Compound & Case & Functional & Remark & Result \\
\hline
aqueous cleavage of the Si-H bond of SiH(SiH3)2-H (a cluster model of silicon) by HF with H3O⁺ & 3 further explicit waters, etchant at 1 mol/L, its parts already together, direct path with no adduct & r2SCAN-D4/SMD//B3LYP-D4 & this method missed its lab check; the change with temperature is unreliable & log10(k_Eyring/s⁻¹) per bond at 80 °C with 1 mol/L pre-associated etchant -2.1 \\
Si–Si bond breaking by F⁻ attack on Si(OH)3-SiH3 in water (cluster model for Si) & 1 further explicit water, etchant at 1 mol/L, associative path & DLPNO-CCSD(T)/CBS//B3LYP-D4 plus ωB97M-V/SMD solvation & this method missed its lab check; the change with temperature is unreliable; with so few waters the separated reactants lie too high, so the etchant seems too reactive & log10(k_Eyring/s⁻¹) per bond at 80 °C with 1 mol/L etchant 9.9 \\
breaking of the Ge-Ge bond by HF in aqueous solution (SiGe modeled as the cluster Ge(GeH3)(SiH3)(OH)-GeH3) & 3 further explicit waters, etchant at 1 mol/L, direct path with no adduct & r2SCAN-D4/SMD//B3LYP-D4 & this method missed its lab check; the change with temperature is unreliable; ωB97M-V's barriers for Ge and SiGe are far above those from measured etch rates & log10(k_Eyring/s⁻¹) per bond at 80 °C with 1 mol/L etchant -7.2 \\
the aqueous oxidation of the Si-Si bond of SiF2-Si on an edge of a ten-atom cage cut from silicon and capped with H, as on a (100) face (a cluster model of silicon) by peracetic acid & 3 further explicit waters, etchant at 1 mol/L, multistep oxidation & ωB97M-V/C-PCM//B3LYP-D4 & this method missed its lab check; the change with temperature is unreliable & log10(k_Eyring/s⁻¹) per bond at 80 °C with 1 mol/L etchant 0.6 \\
the aqueous oxidation of the Si-Si bond of SiH(OH)-SiH2 in the ring SiH(OH)(SiH2)4 (a cluster model of amorphous silicon) by HO2⁻ & 3 further explicit waters, etchant at 1 mol/L, multistep oxidation & r2SCAN-D4/SMD//B3LYP-D4 & this method missed its lab check; the change with temperature is unreliable & log10(k_Eyring/s⁻¹) per bond at 80 °C with 1 mol/L etchant 8.3 \\
cleavage of the Si–Ge bond by aqueous HF2⁻ in the Si(GeH3)3-GeH3 cluster model of SiGe & 3 further explicit waters, etchant at 1 mol/L, associative path & ωB97M-V/C-PCM//B3LYP-D4 & this method missed its lab check; the change with temperature is unreliable; ωB97M-V's barriers for Ge and SiGe are far above those from measured etch rates & log10(k_Eyring/s⁻¹) per bond at 80 °C with 1 mol/L etchant -3.4 \\
the aqueous cleavage of the Si-H bond of Si(GeH3)(SiH3)2-H (a cluster model of SiGe) by F⁻ & 3 further explicit waters, etchant at 1 mol/L, associative path & PBE0-D3(BJ)/SMD//B3LYP-D4 & this method missed its lab check; the change with temperature is unreliable & log10(k_Eyring/s⁻¹) per bond at 80 °C with 1 mol/L etchant -7.2 \\
HF-facilitated splitting of the Si–N linkage of Si(NH2)3-NHSiH3 (a molecular model of silicon nitride) by water in aqueous media & 3 further explicit waters, etchant at 1 mol/L, associative path & LC-ωPBE-D3(BJ)/SMD//B3LYP-D4 & this method missed its lab check; the change with temperature is unreliable; ωB97M-V's Si-N barriers are far below those from measured etch rates & log10(k_Eyring/s⁻¹) per bond at 80 °C with 1 mol/L etchant 7.6 \\
aqueous cleavage of the Si-O bond of Si(OH)-O at a corner of the prism Si6O9, on the edge between its two triangles, whose other corners bear H (a cluster model of SiO2) by HF & 3 further explicit waters, etchant at 1 mol/L, associative path & PBE0-D3(BJ)/SMD//B3LYP-D4 & this method missed its lab check; the change with temperature is unreliable & log10(k_Eyring/s⁻¹) per bond at 80 °C with 1 mol/L etchant 1.5 \\
cleavage of the Ti–O bond by aqueous HF2⁻ in the TiF3-OTi(OH)3 cluster model of TiO2 & 3 further explicit waters, etchant at 1 mol/L, a path on which the metal first binds the new group & PBE0-D3(BJ)/SMD//B3LYP-D4 & this method missed its lab check; the change with temperature is unreliable; the metal has fewer neighbors than in many solids, so may react far more easily than its film; the metal may hold too few waters; ωB97M-V's barriers on metals are below measured ones; forms with a further bridge, which can be much lower, were left out & log10(k_Eyring/s⁻¹) per bond at 80 °C with 1 mol/L etchant 7.3 \\
H3PO4-induced splitting of InCl2(H2O)-SbH2 (InSb model cluster) at its In–Sb bond under aqueous conditions & 3 further explicit waters, etchant at 1 mol/L, a path on which the metal first binds the new group & r2SCAN-D4/SMD//B3LYP-D4 & this method missed its lab check; the change with temperature is unreliable; the metal has fewer neighbors than in many solids, so may react far more easily than its film; the metal may hold too few waters; ωB97M-V's barriers on metals are below measured ones & log10(k_Eyring/s⁻¹) per bond at 80 °C with 1 mol/L etchant -1.9; log10(k_Eyring/s⁻¹) per bond at 160 °C with 1 mol/L etchant -0.9 \\
HCl-induced splitting of GaCl2(H2O)-PH2 (GaP model cluster) at its Ga–P bond under aqueous conditions & 3 further explicit waters, etchant at 1 mol/L, its parts already together, a path on which the metal first binds the new group & PBE0-D3(BJ)/SMD//B3LYP-D4 & this method missed its lab check; the change with temperature is unreliable; the metal has fewer neighbors than in many solids, so may react far more easily than its film; the metal may hold too few waters; ωB97M-V's barriers on metals are below measured ones & log10(k_Eyring/s⁻¹) per bond at 80 °C with 1 mol/L pre-associated etchant 8.1 \\